Computed values

* Ag$_{7}$Cu intermetallic in #69: r2SCAN+D3(BJ)-ATM DOS within ~0.2 eV of E$_{F}$ 0.260 states/eV per atom
* Zr2PdCu in P4/mmm: AM05 DOS within ~0.2 eV of E$_{F}$ 1.071 states/eV per atom, average Fermi velocity 3.404 10⁵ m/s
* Ru4PtAl5 in P4/mmm: WC DOS within ~0.2 eV of E$_{F}$ 0.621 states/eV per atom
* Ca2AgY in P4mm: HISS+SOC DOS within ~0.2 eV of E$_{F}$ 0.906 states/eV per atom, average Fermi velocity 3.275 10⁵ m/s
* zirconium vanadium indium carbide (Zr$_{3}$VIn$_{2}$C$_{2}$) in #156: r2SCAN+SOC DOS within ~0.2 eV of E$_{F}$ 0.384 states/eV per atom
* gallium(II) selenide in #225: r2SCAN+SOC DOS within ~0.2 eV of E$_{F}$ 0.411 states/eV per atom, average Fermi velocity 9.695 10⁵ m/s
* Zn2ScPd3 in P4/mmm, on the lattice of Mg2ScPd3: WC DOS within ~0.2 eV of E$_{F}$ 0.453 states/eV per atom
* ScNbCo$_{4}$ intermetallic in #216: WC DOS within ~0.2 eV of E$_{F}$ 1.298 states/eV per atom
* ScAuPtZn intermetallic in #216: PBEsol DOS within ~0.2 eV of E$_{F}$ 0.435 states/eV per atom, average Fermi velocity 7.901 10⁵ m/s, arithmetic mean of the Voigt and Reuss shear moduli 23.46 GPa, aggregate Young's modulus Y (VRH) 66.78 GPa, elastic stiffness coefficient c$_{11}$ 154.8 GPa, elastic stiffness coefficient c$_{12}$ 141.2 GPa
* RhCuAl$_{2}$ intermetallic in #123: LDA DOS within ~0.2 eV of E$_{F}$ 0.357 states/eV per atom, average Fermi velocity 7.103 10⁵ m/s
* LaCu$_{4}$Ag$_{2}$ intermetallic in #139: vdW-DF-C09 DOS within ~0.2 eV of E$_{F}$ 0.601 states/eV per atom
* calcium ruthenium iridium arsenide (CaRuIrAs$_{2}$) in #119: PBEsol DOS within ~0.2 eV of E$_{F}$ 0.385 states/eV per atom, arithmetic mean of the Voigt and Reuss shear moduli 34.21 GPa, aggregate Young's modulus Y (VRH) 88.58 GPa, elastic stiffness coefficient c$_{11}$ 211.0 GPa, elastic stiffness coefficient c$_{12}$ 102.0 GPa, elastic stiffness coefficient c$_{13}$ 59.48 GPa
* gallium indium arsenide (GaIn$_{3}$As$_{4}$) in #10: LDA (VWN) DOS within ~0.2 eV of E$_{F}$ 0.420 states/eV per atom
* AuCu$_{5}$Sn$_{2}$ intermetallic in #139: WC DOS within ~0.2 eV of E$_{F}$ 0.315 states/eV per atom
* silver gallium diselenide in #166, keeping the AgInSe$_{2}$ lattice: PBEsol DOS within ~0.2 eV of E$_{F}$ 0.385 states/eV per atom, average Fermi velocity 4.889 10⁵ m/s
* HfMo$_{5}$ intermetallic in #123: LDA+U+SOC DOS within ~0.2 eV of E$_{F}$ 0.564 states/eV per atom
* In$_{3}$NSb$_{2}$ in #119: vdW-DF-cx DOS within ~0.2 eV of E$_{F}$ 0.291 states/eV per atom
* AuIn$_{2}$SnBi intermetallic in #156: MS2 DOS within ~0.2 eV of E$_{F}$ 0.490 states/eV per atom
* LaSc2Zn in P4mm: N12 DOS within ~0.2 eV of E$_{F}$ 1.468 states/eV per atom, average Fermi velocity 1.875 10⁵ m/s
* strontium gallium oxide (Sr$_{2}$GaO$_{4}$) in #139: r2SCAN (remark: doubtful: the average over energy may be far from the value at the Fermi level itself, and can even change the other way) DOS within ~0.2 eV of E$_{F}$ 1.344 states/eV per atom
* rubidium sodium mercury fluoride (Rb$_{2}$NaHgF$_{6}$) in #225: r2SCAN (remark: doubtful: the average over energy may be far from the value at the Fermi level itself, and can even change the other way) DOS within ~0.2 eV of E$_{F}$ 0.841 states/eV per atom
* tungsten iridium germanide (WIrGe) in #216: HSE06 DOS within ~0.2 eV of E$_{F}$ 0.656 states/eV per atom, average Fermi velocity 4.323 10⁵ m/s, arithmetic mean of the Voigt and Reuss shear moduli 62.48 GPa, aggregate Young's modulus Y (VRH) 172.6 GPa, elastic stiffness coefficient c$_{11}$ 305.6 GPa, elastic stiffness coefficient c$_{12}$ 210.2 GPa
* Ru$_{2}$Nd$_{2}$GeSi in #99, at 4 gigapascals: r2SCAN (remark: doubtful: the cell isn't fully relaxed) DOS within ~0.2 eV of E$_{F}$ 1.048 states/eV per atom, spin polarization near the Fermi level 47.39 %, max. atomic spin moment m$_{s}$ 3.003 μ_B
* YPtAuAg intermetallic in #119, +0.5% uniaxial deformation along [001]: PBEsol DOS within ~0.2 eV of E$_{F}$ 0.341 states/eV per atom, average Fermi velocity 5.955 10⁵ m/s, elastic strain energy 0.130 meV per atom, tension-positive uniaxial stress 0.594 GPa